Simulation summary

1. Ni3Pb (space group Pm-3m), on the lattice of Pt3Pb: DFT-PBEsol (remark: without LO-TO splitting) highest optical phonon frequency at Γ 105 1/cm
2. orthorhombic hafnium tungsten silicide HfWSi (space group Fmmm, orthorhombic): vdW-DF3-opt2 E_f -0.41 eV per atom
3. tetragonal intermetallic PdAuIn2 (space group P4/mmm, tetragonal), at p = 10 GPa: DFT-r2SCAN volume 17.3 A^3/atom
4. hexagonal yttrium silicide YSi2 (space group P6/mmm, hexagonal), under +3.6% shear between [0001] and [1-100]: rev-vdW-DF2 (remark: without LO-TO splitting) highest optical phonon frequency at Γ 398 1/cm
5. inverse perovskite Sc3AlN: HISS+SOC calculated band gap 0.00 eV
6. monoclinic intermetallic RhPt5 (space group C2/m, monoclinic): PET-OMat-S (machine-learned potential) lowest zone-centre optic mode frequency (negative when imaginary) 74.53 1/cm
7. monoclinic ordered Sr0.5Ca0.5O2 (space group P2/c, monoclinic): DFT-PBEsol average electron effective mass 1.14 m_0
8. hexagonal zirconium platinum silicide Zr6PtSi2 (space group P-62m, hexagonal): PET-MAD-S 1.6 (machine-learned potential) lowest zone-centre optic mode frequency (negative when imaginary) 90.06 1/cm